Computed values

With r2SCAN on HSE06 geometries, we obtain for nitrogen on the oxygen site neighboring a vacant oxygen site in A-lanthanum sesquioxide (charge 0, spin 1/2, on the O site with 6 La at a mean 2.73 Å and the O site with 4 La at a mean 2.39 Å, about Cs symmetry, nucleus: La with 7 O at 2.35 to 2.75 Å, 3.82 Å from the atom with the most spin, mean of 2 alike) a N↑ − N↓ in the atom's Voronoi cell of 0.001 electrons. Calculations on C on O's site next to Nb on Zr's site in monoclinic ZrO2 (P21/c) (charge 0, spin 1/2, on the O site with 4 Zr at a mean 2.21 Å, about C1 symmetry, nucleus: Zr with 6 O at 2.04 to 2.32 Å and 1 C at 2.27 Å, 2.27 Å from the atom with the most spin) with HSE06 (remark: this charge is never the stable one) yield a N↑ − N↓ in the atom's Voronoi cell of 0.026 electrons, a s-orbital spin population in the atom's PAW sphere of 0.003 electrons, a net p-electron spin within the atom's projector augmented-wave sphere of 0.003 electrons, a d contribution to the site's PAW-sphere spin magnetisation of 0.011 electrons and a f-projected spin magnetization within the atom's PAW sphere of 0.001 electrons.